Calculated properties

1. rock-salt scandium monoselenide(001) surface (space group #225), 21.6 Å film: r2SCAN computed band gap 0.0 eV
2. ordered Sn$_{0.5}$Si$_{0.5}$O$_2$(110) surface (space group #20), 10.2 Å film: PBEsol ionization potential 8.4 eV
3. TaVN$_2$ (space group #174): PET-MAD-S 1.6 (machine-learned potential) shear modulus (Hill average) 193.2 GPa, Young's modulus (Hill average) 479.3 GPa, elastic constant C11 558.1 GPa, elastic constant C12 227.5 GPa, elastic constant C13 129.5 GPa, elastic constant C33 684.3 GPa
4. fcc nickel(001) surface, 10.4 Å film: PBEsol (remark: doubtful) net moment 0.7 μB per atom
5. ScAlO3 (space group R3c), (11-20) surface, 5.0 Å film: LDA electron affinity 2.8 eV
6. ordered In$_{0.5}$Al$_{0.5}$N(010) surface (space group #31), 11.8 Å film: PBE work function 5.0 eV
7. SnGe (space group P63mc), (10-10) surface, 7.5 Å film, hydrogen-capped: r2SCAN ionization potential 4.6 eV
8. Pb$_3$Sn$_3$S$_3$TeSe$_2$ (space group #8): PBEsol mean distance from Se to its 6 nearest neighbours 3.025 Å, mean distance from Te to its 6 nearest neighbours 3.119 Å
9. ordered HgS$_{0.5}$Se$_{0.5}$(11$\bar{2}$0) surface (space group #156), 8.7 Å film: HSEsol computed smallest direct gap 1.565 eV
10. Ga$_2$AlAsSb$_2$ (space group #5), selenium-on-antimony substitution (next to 4 Ga), 1 in 10: r2SCAN lattice constant a 5.984 Å, lattice constant b 17.97 Å, lattice constant c 4.222 Å, mean distance from the doped site to its 4 nearest neighbours 2.595 Å, change in volume per atom -0.148 %
11. Sr$_2$Al$_3$InS$_8$ (space group #6): PET-OMat-S+D3(BJ) (machine-learned potential) transverse speed of sound in a polycrystal 2.767 km/s, elastic Debye temperature 319.1 K
12. VHf$_2$NbO$_8$ (space group #82): LAK computed band gap 1.0 eV
13. VWN$_2$(100) surface (space group #44), 8.4 Å film: r2SCAN mean distance to the nearest neighbour 2.050 Å, distance between the film's outermost nuclei 6.849 Å, shortest distance between two atoms 1.964 Å
14. Al$_{12}$As$_9$SbP$_2$ (space group #6), neutral aluminum vacancy (site 6 of 9), 24-atom cell: HSE06 (remark: doubtful) net spin moment of the cell 0.499 μB, largest spin moment on one atom 0.087 μB
15. Mg$_6$As$_2$BiSb (space group #42), selenium-on-arsenic substitution, 1 in 10: PBE lattice constant a 8.911 Å, lattice constant b 9.341 Å, lattice constant c 13.28 Å, mean distance from the doped site to its 6 nearest neighbours 2.852 Å, change in volume per atom 0.813 %
16. MgSnSTe (space group R3m), (11-20) surface, 6.1 Å film: r2SCAN (remark: doubtful: it includes the strain energy of another functional's geometry) surface energy 0.3 J/m²
17. Pb$_3$S$_2$Se(100) surface (space group #12), 19.3 Å film: PBE surface energy 0.3 J/m²
18. dhcp aluminium(0001) surface, 4.7 Å film: WC (remark: doubtful: it includes the strain energy of another functional's geometry) surface energy 0.9 J/m² [measured: Al (fcc, Fm-3m): mean surface energy 1.1 J/m²]
19. InGa$_3$Al$_2$N$_6$ (space group #156), neutral gallium vacancy (site 2 of 3), 36-atom cell, from the pure elements: SevenNet-0 (machine-learned potential) defect formation energy 7.1 eV
20. zirconium(III) nitride (space group #139), neutral nitrogen interstitial, under -0.75% of biaxial strain in the (001) plane, 32-atom cell: LDA density of states within about 0.4 eV of the Fermi level 0.313 states/eV per atom
21. LiGa3 (space group Pm-3m), (111) surface, 4.6 Å film: PBEsol surface energy 0.6 J/m²
22. Lu$_2$Si$_4$TaNbO$_{16}$ (space group #115), neutral oxygen vacancy (site 2 of 4), 24-atom cell: PBE mean outward shift of the defect site's first shell of neighbours -0.248 Å, largest shift of a host atom 0.258 Å
23. CdMnSSe(11$\bar{2}$0) surface (space group #160), 7.6 Å film: PBE (remark: not the ground state; doubtful: it includes the strain energy of another functional's geometry) surface energy 0.4 J/m²
24. InGa$_5$Se$_6$ (space group #8), freestanding sheet, 1 layer: LDA (remark: doubtful) electron affinity 4.1 eV